Simulation summary

La5AgIn4(110) surface [No. 123], thickness t = 10.4 Å
functional: BEEF-vdW
density of states within about 0.2 eV of the Fermi level: 1.073 states/eV per atom

HfZrCN [P3m1], (11-20) surface, 8.0 Å film
functional: r²SCAN
density of states within about 0.2 eV of the Fermi level: 0.332 states/eV per atom

MnCo [Pmma], (100) surface, 11.6 Å film
functional: LDA
density of states within about 0.2 eV of the Fermi level: 1.289 states/eV per atom

Mg5Cu, (10-10)-oriented film, ~9 Å slab cut parallel to {11-20} of the hexagonal parent structure, with Ag occupying the outermost Mg sites
functional: TM
density of states within about 0.2 eV of the Fermi level: 0.374 states/eV per atom

Al4Si(110) surface [No. 87], thickness t = 13.2 Å
functional: LDA
density of states within about 0.2 eV of the Fermi level: 0.410 states/eV per atom

MgAg2Zn [Fm-3m]
functional: PBEsol
density of states within about 0.2 eV of the Fermi level: 0.257 states/eV per atom
mean Fermi velocity: 13.52 10⁵ m/s

Pt, (111)-oriented film, ~9 Å thick, outermost Pt replaced by Co
functional: PBEsol
density of states within about 0.2 eV of the Fermi level: 1.377 states/eV per atom
spin polarisation near the Fermi level: -71.81 %
largest spin moment on one atom: 2.044 μB

Zr2NiZn3(10-10) surface [No. 194], thickness t = 4.4 Å
functional: PBEsol
density of states within about 0.2 eV of the Fermi level: 1.002 states/eV per atom